DFT results

crystal & case & theory & remark & result \\
\hline
unsupported (100) thin film of polar orthorhombic HfO$_{2}$ (space group Pmn21) with a thickness of 5 metal-atom layers & indexed on a 3.4 × 5.1 × 3.8 Å cell, bare & r²SCAN+rVV10 & the same calculation in HSE06 missed its lab check; the k-mesh can miss a band edge & ionisation energy (from the bulk band edge, mean of both faces) 5.63 eV \\
free-standing (001) slab of polar orthorhombic (Pca21) ZrO$_{2}$ with 3 cation layers & polar axis c, with 1 × (OH⁻ added on the positive face and H⁺ added on the negative face) per 27 Å² cell & r²SCAN+rVV10 & not checked against measurements; sensitive to the arrangement of H; the k-mesh can miss a band edge & ionisation energy (polarization's positive face) 6.19 eV; ionisation energy (polarization's negative face) 6.44 eV; electron affinity (polarization's positive face) 2.68 eV; electron affinity (polarization's negative face) 2.93 eV; calculated band gap (counting any surface states) 3.51 eV \\
slab model of the monoclinic Hf$_{0.5}$Zr$_{0.5}$O$_{2}$ (010) surface (P21/c, free-standing, 6 cation layers) & Hf and Zr in alternate planes, with 2 NH3 taken up on each face per 27 Å² cell & r²SCAN+rVV10 & not checked against measurements; sensitive to the arrangement of H; the k-mesh can miss a band edge & ionisation energy (face with the higher vacuum level) 4.60 eV; ionisation energy (face with the lower vacuum level) 4.52 eV; electron affinity (face with the higher vacuum level) 0.68 eV; electron affinity (face with the lower vacuum level) 0.60 eV; calculated band gap (counting any surface states) 3.92 eV \\